Calculations on a neutral interstitial nitrogen atom (N_i) in strontium palladium rhodium germanide (SrPdRhGe2) (P4/nmm, tetragonal) (30 atoms per supercell) with PBEsol yield a DOS within ~0.4 eV of E_F of 0.391 states/eV per atom.